1. Σ13(320) grain boundary in Cu with S in hole 1 and S for its roomy atom, in a 2-fold cell: PET-MAD (a learned potential) segregation energy per defect -0.727 eV, excess volume 0.929 Å
2. Σ3 (110) twist boundary in copper with carbon replacing the host atom at the large-volume site: PET-MAD (a learned potential) segregation energy per defect -0.278 eV, boundary energy 0.604 J/m², excess volume 0.462 Å